Crystal; Space group; System; Theory; Remark; Result
Rh4CuAl3; Pmmm; Li substituting for Cu, 1 in 4; DFT-r2SCAN; -; density of states within about 0.4 eV of the Fermi energy 0.363 states/eV per atom
Pt4S3Se3Te2; Cm; sheet, 1 layer; HISS+SOC; doubtful: this k-mesh is coarse for a metal; ionisation energy 5.45 eV
zircon-type HfSiO4; -; Cu substituting for Hf, 1 in 8; DFT-PBEsol; -; substitution energy 13.36 eV
ordered Sc2In0.5Al0.5; Amm2; -; MACE-MPA-0 (machine-learned potential); -; average volume per atom 22.4 Å3/atom
La3Y5Ge3Se5; Cm; -; BEEF-vdW; doubtful: it includes the strain energy of another functional's geometry; formation energy -1.51 eV atom⁻¹
InTaOBr4; C2; sheet, 1 layer; DFT-HSE06; -; EA 4.95 eV
ZrNbGa; I4/mmm; (100) slab, 7.6 Å film; HSE12s; -; vacuum work function 3.61 eV
Mn6Ga5; P63/mmc; neutral interstitial H atom, 44-atom cell, Ga-rich; DFT-PBEsol; -; energy of formation 0.15 eV
Cu4Zn2SiGeS8; Amm2; -; DFT-r2SCAN; -; "ρ 4.233 g/cm3; nearest-neighbor distance averaged over all atoms 2.235 angstrom; unit-cell edge length a 7.429 angstrom; cell parameter along the b axis 7.426 angstrom; c 10.55 angstrom; mean Ge–neighbor distance (4 nearest neighbors) 2.246 angstrom"
InAl2NP2; Imm2; -; SevenNet-0 (machine-learned potential); -; formation energy -0.49 eV atom⁻¹
Mo4C3Si; Pmm2; neutral interstitial N atom, 32-atom cell, from the pure elements; vdW-DF3-opt1; doubtful: it includes the strain energy of another functional's geometry; energy of formation 1.35 eV
Bi6SeS5Te3; Cm; -; PET-OMat-S+D3(BJ) (machine-learned potential); -; "GH 15.83 GPa; E_VRH 40.58 GPa; frequency of the highest optical mode at Γ in the computed cell 219.6 1/cm; energy of mixing ΔE_mix (reference states: Bi2Se2Te and Bi2S2Te, both in space group R-3m) -0.273 meV per atom; Poisson's ratio (Hill) 0.282"
BeZnGe2As4; I-4; (100) slab, 13.8 Å film; DFT-r2SCAN; -; surface energy γ 1.07 J/m^2
Sc6BiSe3; P21/m; (100) slab, 10.0 Å film; rMS-RPBEl; -; density of states within about 0.2 eV of the Fermi energy 0.748 states/eV per atom
MgLa4Ag2Cu; C2/m; -; DFT-r2SCAN; -; calculated VBM–CBM gap 0.00 eV
CaCuAs; P-6m2; (11-20) slab, 6.1 Å film; DFT-PBEsol; -; vacuum work function 3.76 eV